| Crystal | Case | Theory | Remark | Average chain tilt angle with respect to the surface normal [deg] |
|---|---|---|---|---|
| bare β-Ga2O3(010) | ordered monolayer of the sulfonic acid C12H26O3S (R-SO3H → RSO3* + H*, R = dodecyl, H* on a surface anion), 2.91 molecules per nm², 2 per cell | rev-vdW-DF2 | this kind of calculation missed its lab check; such tilts were far too large | 57 |
| bare TiN(100) | ordered monolayer of the alcohol C18H38O (R-OH → RO* + ½ H2, R = octadecyl), 4.48 molecules per nm², 2 per cell | rev-vdW-DF2 | this kind of calculation missed its lab check; such tilts were far too large | 37 |
| unpassivated (110) face of rutile-structured SnO₂ | ordered monolayer of the thiol C12H23F3S (R-SH → RS* + H*, R = 12,12,12-trifluorododecyl, H* on a surface anion), coverage 3.11 molecules nm⁻², 2 per surface cell | rev-vdW-DF2 | this kind of calculation missed its lab check; sensitive to the slab's thickness; such tilts were far too large | 58 |
| clean Ir(111) | ordered monolayer of the phosphonic acid C6H7O3P (R-PO(OH)2 → RPO3* + H2, R = phenyl), coverage 3.93 molecules nm⁻², 2 per surface cell | rev-vdW-DF2 | this kind of calculation missed its lab check; such tilts were far too large | 1 |
| bare (101̄0)-oriented GaN surface | ordered monolayer of the phosphonic acid C11H25O4P (R-PO(OH)2 → RPO3H* + H*, R = 11-hydroxyundecyl, H* on a surface anion), coverage 4.06 molecules nm⁻², 2 per surface cell | rev-vdW-DF2 | this kind of calculation missed its lab check; such tilts were far too large; protons moved, so the layer isn't quite the equation's product | 43 |
| bare MgO(100) | ordered monolayer of the sulfonic acid C6H6O3S (R-SO3H → RSO3* + H*, R = phenyl, H* on a surface anion), 3.25 molecules per nm², 2 per cell | rev-vdW-DF2 | this kind of calculation missed its lab check; such tilts were far too large | 5.5 |
| clean Pt(111) | ordered monolayer of the phosphonic acid C6H7O3P (R-PO(OH)2 → RPO3H* + ½ H2, R = phenyl), coverage 5 molecules nm⁻², 2 per surface cell | rev-vdW-DF2 | this kind of calculation missed its lab check; such tilts were far too large; includes a rearrangement of the surface | 8.5 |
| clean Al(111) | ordered monolayer of the phosphonic acid C4H11O3P (R-PO(OH)2 → RPO3* + H2, R = butyl), coverage 4.15 molecules nm⁻², 2 per surface cell | rev-vdW-DF2 | this kind of calculation missed its lab check; such tilts were far too large | 46 |
| bare NiAl(110) | ordered monolayer of the carboxylic acid C13H10O2 (R-COOH → RCOO* + ½ H2, R = biphenyl-4-yl), 4.33 molecules per nm², 2 per cell | rev-vdW-DF2 | this kind of calculation missed its lab check; such tilts were far too large | 12 |
| clean Re(0001) | ordered monolayer of the thiol C18H38S (R-SH → RS* + ½ H2, R = octadecyl), coverage 4.36 molecules nm⁻², 2 per surface cell | rev-vdW-DF2 | this kind of calculation missed its lab check; such tilts were far too large | 41 |
| clean Co(0001) | ordered monolayer of the thiol C11H22S (R-SH → RS* + ½ H2, R = undec-10-enyl), coverage 5.44 molecules nm⁻², 2 per surface cell | rev-vdW-DF2 | this kind of calculation missed its lab check; such tilts were far too large | 13 |
| Ta-terminated (0001) face of θ-TaN | ordered monolayer of the amine C6H7N (R-NH2 → RNH2*, R = phenyl), coverage 3.84 molecules nm⁻², 2 per surface cell | rev-vdW-DF2 | this kind of calculation missed its lab check; such tilts were far too large; a ring has leant over, and binds through its carbons | 56.5 |